Calculated properties

With DFT (PBEsol), we obtain for a tungsten dopant on a vanadium site in AlV2C MAX phase in P63/mmc, hexagonal (substitution level 1/16) a density of states within about 0.4 eV of the Fermi level of 0.532 states/eV per atom.
Calculations on Sn2OFBr in Cmme, orthorhombic with r2SCAN+D3(BJ)-ATM yield a calculated band gap of 1.9 eV.